| Compound | Space group | Theory | Remark | Result |
|---|---|---|---|---|
| monoclinic Ca2GaBiP | P21/m, No. 11 | r2SCAN+rVV10 | - | DOS at the Fermi level (SOC included) 0.39 per eV per atom |
| monoclinic Y4SiSeS2 | P2/m, No. 10 | r2SCAN | metallic, and in good metals electrons carry most of the heat | electronic thermal conductivity LσT at 300 K (Wiedemann–Franz) 33 W/(m K); B/G ratio 1.53; longitudinal wave velocity 5.71 km s⁻¹; shear wave velocity 3.37 km s⁻¹; Debye sound velocity v_D 3.74 km s⁻¹; θ_D 392 K; minimum lattice thermal conductivity 0.86 W/(m K) |